crystal & symmetry & case & method & remark & result \\
\hline
reaction Al(EtCp)Cl2* → Al(EtCp)Cl* + Cl* on Al-terminated NiAl(100) & - & - & r2SCAN+rVV10//rev-vdW-DF2 & this method puts whole depositions too far uphill; an adsorbate's ring lies on the surface, and has nearly left its metal & reaction energy at infinite separation of the adsorbed species 0.02 eV \\
fluorinated monoclinic HfO$_2$($\bar{1}$11) with a surface F density of 18.3 × 10¹⁴ cm⁻² & - & surface Hf atom (bonded to 5 F and 2 O, and to Cl of the adsorbate; 1.1 Å below the adsorbate-free surface's top heavy atom) beside intact adsorbed AlCl3, adsorbate coverage of 0.76 per nm² & r2SCAN on r2SCAN+rVV10 geometries & the surface is metastable, as it has a lower form; a bond of the surface opens & Bader atomic charge q(Hf) in the electronic ground state 2.78 e \\
adsorbate-free W(110) & - & surface W atom (bonded to H and 10 W, and to C of the adsorbate; level with the adsorbate-free surface's top heavy atom; one of 2 alike) beside the adsorbed product of the step InMe3 → InMe2* + Me*, adsorbate coverage of 0.88 per nm² & PBEsol ΔSCF on r2SCAN+rVV10 geometries & its lab check passed, but had no case like this; the product may have lower forms & E$_B$(W 4f7/2) (E$_F$ = 0, calibrated to one experimental line) 31.26 eV; E$_B$(W 4f7/2) − E$_B$(substrate W 4f7/2) -0.13 eV \\
reaction Al(iPr-amd)I2* → AlI2* + iPr-amd* on Al/Cu-terminated η2-CuAl(001) (axes b < c < a) & - & iPr-amd: N,N'-diisopropylacetamidinate & harmonic transition-state theory on rev-vdW-DF2 & this method missed its lab check on barriers & log10 of the forward rate constant in s⁻¹ at 200 °C 8.2; log10 of the forward rate constant in s⁻¹ at 300 °C 9.0; log10 of the forward rate constant in s⁻¹ at 400 °C 9.5; log10 of the reverse rate constant in s⁻¹ at 300 °C, per site at unit coverages 6.9; log10 of the reactive sticking probability at 300 °C 0.0 \\
interstitial hydrogen in amorphous gallium zinc oxide (Ga:Zn = 5:1) & - & model 6 (174 atoms/cell) & HSE06 (relaxed in HSE06) + transition-state theory with r2SCAN prefactors & a learned potential made the glass; the activation energy is too high, to judge by measurements & log10 D (cm²/s) at 100 °C, q = +1 -24.3; log10 D (cm²/s) at 200 °C, q = +1 -19.4; log10 D (cm²/s) at 300 °C, q = +1 -16.1 \\
hafnon (HfSiO$_4$) & - & point defect W$_{Hf}$, chemical potentials referenced to the elemental phases & HSE & a hybrid suits this metal reservoir poorly; not checked against measurements & E$_f$(q = -4, E$_F$ = E$_{VBM}$) 32.56 eV \\
gaseous Mo(C4H6) & - & name: (butadiene)molybdenum & binary-encounter-Bethe (BEB) theory on G0W0 levels//ωB97X-D3(BJ) & not checked against measurements; a ground state's spin is unsure & electron-impact ionization rate constant (Maxwellian EEDF, T$_e$ = 2 eV) 2.9e-15 m³/s; electron-impact ionization rate constant (Maxwellian EEDF, T$_e$ = 3 eV) 1.3e-14 m³/s; electron-impact ionization rate constant (Maxwellian EEDF, T$_e$ = 5 eV) 5.2e-14 m³/s; electron-impact ionization rate constant (Maxwellian EEDF, T$_e$ = 10 eV) 1.9e-13 m³/s \\
amorphous In-Ga oxide (In:Ga = 1:2) & - & In atom (with a share of the trapped electrons; neighbours O at 2.12, 2.15, 2.22 and 2.25 Å; nearest metal Ga at 2.64 Å; 3.7 Å from the defect) at interstitial H (charge -1; as a hydroxyl; nearest metals Ga at 2.4 Å, Ga at 2.5 Å, Ga at 2.8 Å, In at 2.9 Å and In at 3.2 Å) & HSE06 ΔSCF on r2SCAN geometries & not checked against measurements; a learned potential made the glass; metals trap two of the electrons, and in HSE06 such forms are almost never as stable as charge +1; includes a lasting rearrangement of the glass; without the cell's charged background, about 0.2 eV higher per unit of positive charge & In 3d core-level binding energy shift relative to the In average in the defect-free film -0.47 eV \\
LuAlSi & Cmcm & - & RPBE & not checked against measurements & (ρ₀λ)_a, constant mean free path 12.6 ×10⁻¹⁶ Ω m²; ρλ along the b axis at constant λ 29.7 ×10⁻¹⁶ Ω m²; product of bulk resistivity and electron mean free path for current along c, with constant mean free path 21.3 ×10⁻¹⁶ Ω m²; direction-averaged ρ₀λ product (constant mean free path approximation) 18.7 ×10⁻¹⁶ Ω m² \\
uncoated rutile-phase GeO$_2$(110) & - & ordered monolayer of the amine C6H7N (R-NH2 → RNH2*, R = phenyl), areal density 4.2 nm⁻², 3-molecule supercell & optB88-vdW on rev-vdW-DF2 geometries & not checked against measurements; sensitive to the slab's thickness; not every molecule is bonded to the surface & ΔE$_{rxn}$ per molecule (vs uncoated surface + gas, negative if favourable) -1.69 eV \\
adsorbate-free Ru(0001) & - & band of the symmetric stretch of H bonded to Ru and Si (mixed with the antisymmetric stretch of H bonded to Ru and Si; 2 modes per cell) at the reacting site before the step Cl* + SiH3* → SiH3Cl (earlier: SiH3Cl dissociates at its bond to Cl), A$_{cell}$ = 1.0 nm² & r2SCAN+rVV10 & - & band composition (share of the assigned motion) 69 % \\
amorphous indium-zinc oxide (5:1 In:Zn) & - & In atom (bonded to 5 O; 3.72 Å from the defect) at interstitial H (charge -1; as a hydroxyl; nearest metals Zn at 2.2 Å, In at 2.3 Å, In at 2.6 Å, In at 2.8 Å and In at 3.4 Å) & r²SCAN & such values missed their lab check, which had only other elements; a learned potential made the glass; it may ionize in a larger cell; metals trap two of the electrons, and in HSE06 such forms are almost never as stable as charge +1 & C_Q (e²qQ/h) of ¹¹⁵In 258 MHz; η$_Q$ 0.74 \\
hydroxyl-covered monoclinic ZrO$_2$($\bar{1}$11) with a bridging OH density of 4.5 × 10¹⁴ cm⁻² & - & C atom (bonded to 3 H and N; C-N 1.46 Å; one of 7 alike) of intact adsorbed Zr(NMe2)4, adsorbate coverage of 0.75 per nm² & r2SCAN on r2SCAN+rVV10 geometries & a bond of the surface opens & Bader atomic charge q(C) in the electronic ground state 0.37 e; final-state Bader charge of C, including the core-hole charge -0.77 e; gain in QTAIM electron population of the adsorbate due to the core hole (exaggerates the charge transfer) 0.15; range (max − min) of C 1s shifts over like atoms in the initial-state approximation 0.30 eV \\
AlN & - & Ge$_{Al}$–Zr$_{Al}$ complex, charge +1, spin 1/2, about Cs symmetry, nucleus: N with 3 Al at 1.84 to 1.88 Å and 1 Zr at 2.14 Å, 2.14 Å from the atom with the most spin & r2SCAN on HSE06 geometries & this charge is never the stable one & ¹⁴N nuclear quadrupole coupling constant -0.54 MHz; net unpaired spin inside the atomic Voronoi polyhedron 0.052 electrons \\
α-cristobalite SiO$_2$(101) with a single-silanol density of 4.9 nm⁻² & - & reaction O-H* + Si(OMe)4 → O-Si(OMe)3* + MeOH (first ligand exchange), lateral cell size 1.63 nm² & transition-state theory on HSE06-D3(BJ)//r2SCAN+rVV10 with a ωB97M-V cluster correction & r2SCAN+rVV10 missed its lab check on barriers; a higher saddle may lie on the way & log10 surface reaction rate constant (s⁻¹, from the adsorbed state, 100 °C) -3.4; log10 surface reaction rate constant (s⁻¹, from the adsorbed state, 200 °C) -0.2; log10 surface reaction rate constant (s⁻¹, from the adsorbed state, 300 °C) 1.8; log10 surface reaction rate constant (s⁻¹, from the adsorbed state, 400 °C) 3.3 \\
an O vacancy with 2 N in place of 2 O beside it near the interface of Al2O3 on Al0.25Ga0.75N(0001) & - & 0.8 Å into the amorphous Al2O3 from interface 1, the Ga face, (0001), of Al0.25Ga0.75N against Al2O3 & HSE & one site in one model; this method missed its lab check & isotropic 14N hyperfine parameter at the most spin-polarized atom in charge state +1 32.9 MHz \\